Cu(111) (clean surface), Se atom (bonded to 2 H, and to Cu of the surface) of intact adsorbed H2Se, θ = 1.14 nm⁻² by r2SCAN ΔSCF on r2SCAN+rVV10 geometries (remark: not checked against measurements) -> ΔBE(Se 3d5/2) vs. Se bonded to 2 H in gas-phase H2Se, after adding the work function Φ of the adsorbate-free surface -1.32 eV, Se 3d5/2 BE shift due to initial-state effects, relative to Se with bonds to 2 H in H2Se vapor, with the adsorbate-free surface's WF added 1.95 eV, core-hole screening part of ΔEB(Se 3d5/2) relative to Se coordinated by 2 H in H2Se(g), with the adsorbate-free work function Φ added -3.27 eV
clean Si(100)-p(2×2) surface with asymmetric dimers, Se atom (in HSe; bonded to H, and to Si of the surface) of reacted H2Se (split into HSe (on Si) and H (on Si)), θ = 0.85 nm⁻² by HSE06 ΔSCF on r2SCAN+rVV10 geometries (remark: not checked against measurements; other products may be lower) -> XPS chemical shift of Se 3d5/2 vs. Se bonded to 2 H in H2Se(g) -2.94 eV
bare Rh(111), Se atom (bonded to 2 H, and to Rh of the surface) of intact adsorbed H2Se, coverage 1.01 per nm² by RPBE ΔSCF on r2SCAN+rVV10 geometries (remark: not checked against measurements; at best metastable, as a reacted form is lower) -> ΔBE(Se 3d5/2) vs. Se bonded to 2 H in gas-phase H2Se, after adding the work function Φ of the adsorbate-free surface -1.39 eV